First-principles data

a-SiO2 (4.1 OH/nm²), reaction O-H* + Zr(NMe2)4 → O-Zr(NMe2)3* + HNMe2 (first ligand exchange), calculated in a cell of 1.45 square nanometers by r2SCAN+rVV10 (remark: this method missed its lab check on barriers; a higher saddle may lie on the way; a lower path may exist; one patch of a glass that a learned potential made; other bonds change too; the saddle covers only a later part of the step) -> energy barrier from the path's initial state 0.24 eV, energy of the transition state with respect to the infinitely separated reactants -2.32 eV, overall energy barrier including desorption (largest rise from any state to a subsequent one) 0.93 eV